DFT results

| compound | symmetry | system | functional | result |
|---|---|---|---|---|
| cubic Rb4MgMn3F12 | #229 | - | DFT (r2SCAN) | highest spin moment of any atom 4.620 Bohr magnetons |
| orthorhombic Ni2InSb | #71 | P = 4 GPa | DFT (PBE) | volume 15.9 Å³ per atom |